Calculated properties

Mg4STe3 (P-4m2), -0.75% biaxial strain in the (001) plane by optB88-vdW (remark: without LO-TO splitting) => highest zone-center phonon 319 cm-1
MoSTe, sheet by revPBE => calculated smallest direct gap 1.409 eV